DFT results

Task: estimate the DFT-PBE result for the (100) B19 IrMo surface (d_slab = 8.9 Å).
Answer: surface energy 2.50 J/m2

Task: estimate the LAK result for a (001) slab of galena (lead sulphide) (d_slab = 5.9 Å) (remark: doubtful: it includes the strain energy of another functional's geometry).
Answer: surface energy 0.14 J/m2